Calculated properties

## PdSi in P213, Sn substituting for Si, 1 in 16
PET-OMAD-S (machine-learned potential) results
substitutional energy: 0.41 eV

## monoclinic ordered AlAs0.5Sb0.5 in P2, monoclinic, Si_Al center (site 2 of 2), 1/12 substitution
PET-OMat-S (machine-learned potential) results
substitutional energy: 1.25 eV

## hexagonal SbVSe4 in P-6m2, hexagonal, W_V center, 1/4 substitution
PBE+D3(BJ) results
substitutional energy: 0.74 eV

## rhombohedral lanthanum yttrium oxide (La5YO9) in R3, rhombohedral, P_O center (site 2 of 5), 1/18 substitution
PBEsol results
remark: doubtful: it includes the strain energy of another functional's geometry
substitutional energy: 8.13 eV

## tetragonal copper aluminum gallium selenide (Cu2AlGaSe4) in I-4, tetragonal, Te_Se center, 1/16 substitution
PBE results
substitutional energy: 0.64 eV

## trigonal zirconium tin sulfide (ZrSnS4) in P3m1, trigonal, Al_Sn center, 1/4 substitution
LDA results
remark: doubtful: it includes the strain energy of another functional's geometry
substitutional energy: -0.62 eV

## hexagonal rubidium chromium chloride (Rb3Cr2Cl9) in P63/mmc, hexagonal, W_Cr center, 1/4 substitution
r2SCAN results
remark: doubtful
substitutional energy: 2.51 eV

## C15 ZrMo2 in Fd-3m, cubic, Ta_Zr center, 1/8 substitution
vdW-DF-cx results
remark: doubtful: it includes the strain energy of another functional's geometry
substitutional energy: 0.55 eV

## tetragonal niobium boride (Nb3B2) in P4/mbm, tetragonal, P_B center, 1/12 substitution
PBEsol results
remark: doubtful: it includes the strain energy of another functional's geometry
substitutional energy: -0.51 eV

## tetragonal intermetallic IrCoCuAl3 in P4mm, tetragonal, Cd_Al center (next to 4 Cu and 4 Ir), 1/12 substitution
PBEsol results
substitutional energy: 1.55 eV

## Bi3AlO6 in R3, Pb substituting for Bi (site 3 of 3), 1 in 9
LDA results
remark: doubtful: it includes the strain energy of another functional's geometry
substitutional energy: 0.86 eV

## sphalerite-type cadmium selenide, Te_Se center, 1/16 substitution
PBEsol results
remark: doubtful
substitutional energy: 0.44 eV

## triclinic BiSbSeTe2 in P1, triclinic, Mg_Bi center (next to 1 Se and 5 Te), 1/6 substitution
PET-OMat-S+D3(BJ) (machine-learned potential) results
substitutional energy: -1.13 eV

## orthorhombic ordered WGe0.75Si1.25 in Amm2, orthorhombic, Sn_Ge center (site 2 of 3), 1/6 substitution
optB88-vdW results
remark: doubtful: it includes the strain energy of another functional's geometry
substitutional energy: 1.34 eV

## monoclinic intermetallic Ag5CuSn2 in Pm, monoclinic, Li_Ag center (site 1 of 5), 1/20 substitution
PBEsol results
substitutional energy: -0.76 eV

## tetragonal dizirconium silicide (Zr2Si) in I4/mcm, tetragonal, Ge_Si center, 1/8 substitution
PBE results
remark: doubtful: it includes the strain energy of another functional's geometry
substitutional energy: 0.16 eV